{"formula": "MgS(100) [Fm-3m] covered by SrZnF4(001) [I41/a]", "xc": "r2SCAN+rVV10 with HSE06 band edges", "valence band offset of the film with respect to the substrate [eV]": -2.90, "conduction band offset of the film with respect to the substrate [eV]": 0.92}
{"formula": "LaGa2(0001) [P6/mmm] on a BiF3(100) [Pnma] substrate", "xc": "r2SCAN+rVV10", "shortest nearest-neighbour distance across the interface [Å]": 2.36, "interface dipole potential [eV]": -0.45}
{"formula": "junction between MgS and In0.375Al0.5625Ga0.0625P, coherently strained to (110)-oriented GaAs", "xc": "HSE06 + spin-orbit coupling", "valence band offset of the first layer with respect to the second layer [eV]": -2.009, "calculated E_g(first layer) [eV]": 4.532, "calculated E_g(second layer) [eV]": 2.187}
{"formula": "InSe(0001) [P-6m2] on a SrBr2(100) [P4/n] substrate", "xc": "r2SCAN+rVV10", "ideal work of separation (W_sep) [J/m²]": 0.24, "shortest nearest-neighbour distance across the interface [Å]": 3.43, "interface dipole potential [eV]": -0.32}
{"formula": "HfO2(101) [P42/nmc] on a RbHoO2(0001) [R-3m] substrate", "xc": "r2SCAN+rVV10", "ideal work of separation (W_sep) [J/m²]": 0.34, "shortest nearest-neighbour distance across the interface [Å]": 3.24, "interface dipole potential [eV]": 1.09}
{"formula": "BN(0001) [P63/mmc] on a SnS(100) [Pnma] substrate", "xc": "r2SCAN+rVV10", "ideal work of separation (W_sep) [J/m²]": 0.32, "shortest nearest-neighbour distance across the interface [Å]": 3.50, "interface dipole potential [eV]": -0.29}
{"formula": "a-SiO2/largely crystalline HfO2 with a dipole layer of mixed oxide, 50% Sc plus 50% Ta, dosed at 10.9×10¹⁴ cations cm⁻²", "xc": "r2SCAN with HSE06's opening", "remark": "a learned potential made the glass; this method failed its lab check", "calculated slab band-gap energy [eV]": 4.795}
{"formula": "TaRu on AlGaAs2(001)", "xc": "DFT (r2SCAN)", "interfacial energy γ [J/m²]": 0.86}
{"formula": "P63/mmc Er(10-10) on I41/amd HfSiO4(101)", "xc": "r2SCAN+rVV10", "remark": "this method failed a lab check: work of separation", "ideal work of separation (W_sep) [J/m²]": 2.41}
{"formula": "W(110)/ZnGa2O4(001) (spinel structure)", "xc": "r2SCAN+rVV10", "equilibrium interfacial distance d_0 [Å]": 1.89}
{"formula": "NbB on a Ge(110) substrate", "xc": "DFT (r2SCAN)", "interfacial energy γ [J/m²]": 1.35}
{"formula": "crystalline Mo3WN4/a-Al2O3 stack, with 2 interfacial O atoms per nm²", "xc": "DFT (r2SCAN)", "remark": "a learned potential made the glass; this method failed its lab check", "gate electrode EWF [eV]": 4.390}
{"formula": "Hf2Si on a Si(001) substrate, with Ga segregation", "xc": "DFT (r2SCAN)", "interfacial energy γ [J/m²]": 1.07}
{"formula": "PtTe2 monolayer in contact with NiAl(110)", "xc": "r2SCAN+rVV10", "ideal work of separation (unrelaxed) [J/m²]": 1.085, "monolayer–substrate separation [Å]": 2.554, "contact work function [eV]": 4.908, "VL shift on addition of the two-dimensional layer [eV]": -0.308}
{"formula": "Ni(100) [Fm-3m] deposited on B6O(01-12) [R-3m]", "xc": "r2SCAN+rVV10 with HSE06 band edges", "remark": "this method failed a lab check: a barrier's change between two metals on one substrate", "barrier height Φ_Bn [eV]": 1.43, "barrier height Φ_Bp [eV]": 1.37}
{"formula": "MoIr3 on a diamond(111) substrate", "xc": "r2SCAN with HSE06 band edges", "remark": "this method failed its lab check", "barrier height Φ_Bn [eV]": 3.87, "barrier height Φ_Bp [eV]": 1.42}
{"formula": "Ni(001) on KBr(110) (rock salt structure)", "xc": "r2SCAN+rVV10", "remark": "this method failed a lab check: a work of adhesion's change between two substrates", "separation work [J/m²]": 0.66, "work of adhesion W_ad (at most 2γ_metal) [J/m²]": 0.66, "Young–Dupré contact angle [degrees]": 141}
{"formula": "Pt(001)/MgTiO3(10−14) (ilmenite structure)", "xc": "r2SCAN+rVV10", "equilibrium interfacial distance d_0 [Å]": 1.71}
{"formula": "Co3Tl/a-ZrO2 stack", "xc": "DFT (r2SCAN)", "remark": "a learned potential made the glass", "separated-electrode WF [eV]": 3.956, "work of separation W_sep without relaxation [J/m²]": 0.427}
{"formula": "largely disordered Zr3Cd/a-Al2O3 stack, with 7 interfacial O atoms per nm²", "xc": "DFT (r2SCAN)", "remark": "a learned potential made the glass", "separated-electrode WF [eV]": 3.746}
{"formula": "largely disordered AlSc/a-ZrO2 stack, with 7 interfacial O atoms per nm²", "xc": "DFT (r2SCAN)", "remark": "a learned potential made the glass; this method failed its lab check", "gate electrode EWF [eV]": 3.365}
{"formula": "As2Se3(010) [P21/c] on a GeTe(11-20) [R3m] substrate", "xc": "r2SCAN+rVV10", "ideal work of separation (W_sep) [J/m²]": 0.37, "shortest nearest-neighbour distance across the interface [Å]": 3.24, "interface dipole potential [eV]": -0.23}
{"formula": "HfNi2Ga on a Ge(110) substrate", "xc": "DFT (r2SCAN)", "interfacial energy γ [J/m²]": 0.44}
{"formula": "YSi2(001) [I41/amd] on a Cu6Sn5(001) [C2/c] substrate", "xc": "r2SCAN+rVV10", "ideal work of separation (W_sep) [J/m²]": 1.99, "shortest nearest-neighbour distance across the interface [Å]": 2.28, "work function of the film minus that of the substrate [eV]": 0.09}